NaLiNb2O6 (R3), +1.5% strain applied along the [0001] axis by DFT (r2SCAN) → theoretical E_gap 3.64 eV
SnBi2Te4, nanosheet by DFT-LDA (remark: without LO-TO splitting) → ω_max(Γ) 147 cm^-1
Ba2ZrSnO6 (P4/mmm), (001) biaxial strain, ε = -2.4% by rigid-ion Morse (force field) → atomic volume 13.9 A^3/atom
Sn2WMoS8 (Pmm2), (100) biaxial strain, ε = -1.5% by rVV10 → cell length a 3.453 Å, lattice parameter b 11.56 Å, cell length c 6.371 Å, crystal density 5.054 g cm⁻³, average nearest-neighbour interatomic distance 2.472 Å, shortest Sn–neighbor distance in the first coordination shell 2.684 Å